Computed values

Calculations on HfMn2O6 (space group #162) with PBEsol+U (remark: not the ground state) yield a net magnetic moment of 0.67 μB per atom. With revTPSS, we obtain for Co3Ni (space group #221) a net magnetic moment of 1.41 μB per atom. Calculations on CrSnO2 (space group P63/mmc) with DFT (LDA) yield a net magnetic moment of 0.73 μB per atom. With DFT (PBEsol), we obtain for WCu3 (space group Pm-3m) a net magnetic moment of 0.22 μB per atom.